Formula & Space group & System & Functional & Remark & Result \\
\hline
Cu4Ti3 & No. 139 & biaxial ε_∥ = -2%, (001) plane & PET-OMat-S (machine-learned potential) & - & strain energy per atom 6.751 meV per atom; average in-plane stress (tensile positive) -3.797 GPa \\
1T-tin diselenide & No. 164 & ε_[11-20] = +1.5%, uniaxial & DFT-LDA & - & strain energy per atom 1.579 meV per atom; longitudinal stress in uniaxial tension (+) or compression (−) 1.353 GPa \\
Al2Se4Te & No. 87 & -3% [110] uniaxial strain, lateral dimensions fixed & r²SCAN & - & strain energy per atom 3.037 meV per atom; longitudinal stress in uniaxial tension (+) or compression (−) -1.276 GPa \\
delta-NOTa & - & biaxial ε_∥ = -1.5%, (001) plane & r²SCAN & - & strain energy per atom 6.826 meV per atom; average in-plane stress (tensile positive) -5.450 GPa \\
GaSiTi & No. 63 & ε_[010] = +0.8%, uniaxial & CHGNet 0.3.0 (machine-learned potential) & - & strain energy per atom 0.212 meV per atom; longitudinal stress in uniaxial tension (+) or compression (−) 0.426 GPa \\
FeMn3Ni2 & No. 123 & (110) biaxial strain, ε_∥ = +3%, ε_⊥ = 0 & MEAM (force field) & - & strain energy per atom 22.07 meV per atom; average in-plane stress (tensile positive) 9.231 GPa \\
CaHf2O7Zr & No. 5 & biaxial ε_∥ = +2%, (001) plane & PET-MAD-S 1.6 (machine-learned potential) & - & strain energy per atom 7.025 meV per atom; average in-plane stress (tensile positive) 3.553 GPa \\
CdCu2GeS2Se2 & No. 42 & biaxial ε_∥ = -3.6%, (001) plane & GGA-PBEsol & - & strain energy per atom 14.51 meV per atom; average in-plane stress (tensile positive) -3.162 GPa \\
As4Ga3In2N & No. 160 & biaxial ε_∥ = +3%, (0001) plane & r²SCAN & - & strain energy per atom 18.69 meV per atom; average in-plane stress (tensile positive) 4.252 GPa \\
titanite-type CaGe2O5 & No. 15 & biaxial ε_∥ = +2%, (001) plane & r²SCAN & - & strain energy per atom 7.287 meV per atom; average in-plane stress (tensile positive) 4.958 GPa \\
Au3Ag2 & C2/m & +2.4% biaxial strain in the (001) plane & r2SCAN+rVV10 & doubtful & strain energy per atom 6.397 meV per atom \\
Ga3Hf2Ir3Mg3Ti & No. 44 & biaxial ε_∥ = +2.4%, (001) plane & r²SCAN & - & strain energy per atom 6.523 meV per atom; average in-plane stress (tensile positive) 2.844 GPa \\
Ag2CsKS4Zr & No. 3 & biaxial ε_∥ = +2.4%, (010) plane & PET-OMat-S (machine-learned potential) & - & strain energy per atom 4.531 meV per atom; average in-plane stress (tensile positive) 0.996 GPa \\
In3Ga2P2Sb3 & R3m & -1% uniaxial strain along [0001] & GGA-PBEsol & - & strain energy per atom 0.813 meV per atom; longitudinal stress in uniaxial tension (+) or compression (−) -0.912 GPa \\
AlAs2In3P2 & No. 156 & ε_[1-100] = -3%, uniaxial & DFT-LDA & - & strain energy per atom 6.312 meV per atom; longitudinal stress in uniaxial tension (+) or compression (−) -2.667 GPa \\
4H-zinc sulfide & - & ε_[11-20] = -2%, uniaxial & PET-MAD-S 1.6 (machine-learned potential) & - & strain energy per atom 2.481 meV per atom; longitudinal stress in uniaxial tension (+) or compression (−) -1.987 GPa \\
cubic potassium tantalate & - & ε_[001] = -1.2%, uniaxial & SevenNet-l3i5 (machine-learned potential) & - & strain energy per atom 2.364 meV per atom; longitudinal stress in uniaxial tension (+) or compression (−) -4.890 GPa \\
wurtzite cadmium selenide & No. 186 & ε_[11-20] = +1.5%, uniaxial & DFT-LDA & - & strain energy per atom 0.861 meV per atom; longitudinal stress in uniaxial tension (+) or compression (−) 0.667 GPa \\
PbTi2SnO6 & Amm2 & +1.2% biaxial strain in the (001) plane & r²SCAN & - & strain energy per atom 2.000 meV per atom; average in-plane stress (tensile positive) 1.971 GPa \\
4H-Ag & P63/mmc & -1% biaxial strain in the (0001) plane & optB88-vdW & doubtful & strain energy per atom 2.398 meV per atom \\
AlSbTeZn & No. 160 & ε_[1-100] = +2%, uniaxial & r²SCAN & - & strain energy per atom 2.719 meV per atom; longitudinal stress in uniaxial tension (+) or compression (−) 1.504 GPa \\
AgB2CuS2Se2 & No. 5 & biaxial ε_∥ = -1.6%, (010) plane & PET-OMat-S (machine-learned potential) & - & strain energy per atom 2.995 meV per atom; average in-plane stress (tensile positive) -1.804 GPa \\
AsCa2Cu2Sb & No. 187 & biaxial ε_∥ = -1.2%, (10-10) plane & HSE & - & strain energy per atom 2.474 meV per atom; average in-plane stress (tensile positive) -1.530 GPa \\
GePbS6Se2Zr2 & No. 8 & biaxial ε_∥ = +0.5%, (100) plane & PET-MAD-S 1.6+D3(BJ) (machine-learned potential) & - & strain energy per atom 0.305 meV per atom; average in-plane stress (tensile positive) 0.388 GPa \\
α-magnesium chloride & No. 166 & under +5.4% shear between [1-100] and [11-20] & r2SCAN+D3(BJ) & - & strain energy per atom 5.842 meV per atom; shear component of the stress tensor 1.568 GPa \\
CaScCu2Pb2 & P-3m1 & +1.5% biaxial strain in the (0001) plane, other dimensions held & r2SCAN+SOC & doubtful & strain energy per atom 5.215 meV per atom \\
CdHg3O4 & No. 6 & biaxial ε_∥ = -2%, (010) plane & PET-MAD-S 1.6+D3(BJ) (machine-learned potential) & - & strain energy per atom 7.078 meV per atom; average in-plane stress (tensile positive) -3.843 GPa \\
SiO2 (silica) & No. 182 & under +3.38% shear between [11-20] and [1-100] & WC & - & strain energy per atom -0.956 meV per atom; shear component of the stress tensor 0.852 GPa \\
Cd2Se3TeZn2 & No. 6 & under +2.25% shear between [001] and [010] & r²SCAN & - & strain energy per atom 0.812 meV per atom; shear component of the stress tensor 0.426 GPa \\
CaSn2 & No. 164 & +4.5% [11-20] uniaxial strain, lateral dimensions fixed & PET-OMat-S (machine-learned potential) & - & strain energy per atom 12.50 meV per atom; longitudinal stress in uniaxial tension (+) or compression (−) 2.536 GPa \\
cubic mercury telluride & No. 216 & ε_[111] = +1%, uniaxial & rSCAN & - & strain energy per atom 0.543 meV per atom; longitudinal stress in uniaxial tension (+) or compression (−) 0.507 GPa \\
Al2As3In2P & No. 160 & under +2.25% shear between [1-100] and [11-20] & PET-OMat-S+D3(BJ) (machine-learned potential) & - & strain energy per atom 1.266 meV per atom; shear component of the stress tensor 0.757 GPa \\